Simulation summary

## Si (silicon) (#227), O interstitial at the 90° Shockley partial dislocation, Burgers vector 1/6⟨112⟩, line along ⟨110⟩, glide plane (111), core structure: glide set, with the double-period reconstruction, one defect per 15.4 Å of line
r2SCAN meta-GGA results
remark: this method missed its lab check
dislocation binding energy for a Fermi level 0.07 eV above the valence band maximum, positive if attractive: 1.06 eV
dislocation binding energy for a Fermi level 0.59 eV above the valence band maximum, positive if attractive: 1.06 eV

## GaAs (gallium(III) arsenide) (#216), Fe substituting for Ga at the Ga core of a 30° Shockley partial, Burgers vector 1/6⟨112⟩, line along ⟨110⟩, glide plane (111), core structure: glide set, with its core atoms paired along the line, one defect per 16.0 Å of line
dielectric-dependent r²SCAN hybrid on r²SCAN geometries results
remark: the same calculation in r2SCAN missed its lab check in Si; includes the potential of a charged line, which depends on the cell
defect–dislocation interaction energy at EF = Eg/2 above the VBM, attraction counted as positive, charge +1 at the core and -1 in bulk: 0.14 eV

## SiC (silicon carbide) (#186), Si-site Al impurity at the basal 90° Shockley partial dislocation with C core, 4H polytype, Burgers vector 1/3⟨1-100⟩, line along ⟨11-20⟩, glide plane (0001), core structure: glide set, with the double-period reconstruction, one defect per 12.3 Å of line
HSE06 on r²SCAN geometries results
remark: the same calculation in r2SCAN missed its lab check in Si
dislocation binding energy of the defect with charge -1, positive if attractive: 0.49 eV